{"formula": "Fe2CoNi", "sg": "P4/mmm", "case": "(110) surface, 4.0 Å film", "xc": "r2SCAN", "remark": "doubtful: it includes the strain energy of another functional's geometry", "surface energy [J/m²]": 2.03}
{"formula": "Ni3Al4(0 0 1) surface", "sg": "C2/m, No. 12", "case": "6.2 Å film", "xc": "RPBE", "work function [eV]": 4.11}
{"formula": "NbW2CrP2", "sg": "P4mm", "xc": "PBE", "density of states within about 0.2 eV of the Fermi level [states/eV per atom]": 0.540, "shear modulus (Hill average) [GPa]": 122.7, "Young's modulus (Hill average) [GPa]": 301.5, "elastic constant C11 [GPa]": 368.3, "elastic constant C12 [GPa]": 118.7, "elastic constant C13 [GPa]": 87.66}
{"formula": "ordered Ga0.8Al0.2As(1 0 0) surface", "sg": "Imm2, No. 44", "case": "6.0 Å film", "xc": "PBE+D3(BJ)", "ionization potential [eV]": 4.95}
{"formula": "W3MoSi8", "sg": "P2/m", "case": "As substituting for Si (site 1 of 4), 12.5% As", "xc": "LAK", "density of states within about 0.4 eV of the Fermi level [states/eV per atom]": 0.194}
{"formula": "Cr3S4", "sg": "C2/m", "case": "(001) surface, 5.2 Å film", "xc": "PBE", "remark": "not the ground state", "density of states within about 0.2 eV of the Fermi level [states/eV per atom]": 0.680, "spin polarisation near the Fermi level [%]": 1.27, "largest spin moment on one atom [μB]": 1.960}
{"formula": "ordered Sn0.5Ge0.25Si0.25", "sg": "R3m, No. 160", "case": "neutral V_Sn (next to 1 Si and 3 Sn), 28-atom cell, from the pure elements", "xc": "SevenNet-0 (machine-learned potential)", "defect formation energy [eV]": -0.05}
{"formula": "ZrN", "sg": "I4/mmm", "case": "C substituting for N, under -0.75% of biaxial strain in the (001) plane, 6.25% C", "xc": "PBE", "density of states within about 0.4 eV of the Fermi level [states/eV per atom]": 0.317}